Computed values

Task: estimate the r2SCAN+rVV10 result for oxygen-deficient m-Hf₀.₅Zr₀.₅O₂, S.G. P21/c, 1.56% of the oxygen sublattice vacant without charge compensation (ε_xx = ε_yy = 0% referred to the polar phase's (111) plane, this phase's own lowest-energy orientation, one SQS realization, Hf₁₆Zr₁₆O₆₃) (remark: the monoclinic phase is strongly distorted).
Answer: mean Bader charge on Hf atoms 2.73 e, mean Bader charge on Zr atoms 2.61 e and mean Bader charge on O atoms -1.36 e

Task: estimate the r2SCAN+rVV10 result for the polar o-phase of Hf₀.₅Zr₀.₅O₂ (Pca2₁) ((011) growth plane, +2% biaxial strain, disorder represented by a single quasi-random Hf₁₆Zr₁₆O₆₄ supercell).
Answer: mean Bader charge on Hf atoms 2.73 e, mean Bader charge on Zr atoms 2.69 e and mean Bader charge on O atoms -1.36 e

Task: estimate the r2SCAN+rVV10 result for antipolar orthorhombic Pbca HfO₂ (lattice-matched to the polar phase's (001) plane under 0% biaxial strain, in its own preferred orientation by energy).
Answer: mean Bader charge on Hf atoms 2.73 e and mean Bader charge on O atoms -1.37 e

Q: What does r2SCAN+rVV10 give for N-doped m-HfO₂ (P21/c), 3.12% of anion sites substituted, with 1.56% compensating O vacancies (epitaxially matched to polar-phase (111) at -2% in-plane biaxial strain, oriented to minimize its own energy, Hf₃₂O₆₁N₂ cell) (remark: the monoclinic phase is strongly distorted)?
A: The mean Bader charge on Hf atoms is 2.71 e, the mean Bader charge on N atoms is -1.75 e and the mean Bader charge on O atoms is -1.36 e.

Q: What does r2SCAN+rVV10 give for non-polar orthorhombic (Pbcn) Hf0.75Zr0.25O2 with uncompensated vacancies on 3.12% of the O sites (stress-free, one quasi-random Hf24Zr8O62 cell)?
A: The mean Bader charge on Hf atoms is 2.69 e, the mean Bader charge on Zr atoms is 2.52 e and the mean Bader charge on O atoms is -1.37 e.

Task: estimate the r2SCAN+rVV10 result for tetragonal (P42/nmc) Hf₀.₅Zr₀.₅O₂ with uncompensated O vacancies on 3.12% of the O sites (ε_xx = ε_yy = 0% referred to the polar phase's (111) plane, this phase's own lowest-energy orientation, one SQS realization, Hf₁₆Zr₁₆O₆₂).
Answer: mean Bader charge on Hf atoms 2.73 e, mean Bader charge on Zr atoms 2.55 e and mean Bader charge on O atoms -1.36 e

Task: estimate the r²SCAN result for cubic CHf [Fm3̄m, No. 225].
Answer: average Bader charge of Hf 2.00 e and average Bader charge of C -2.00 e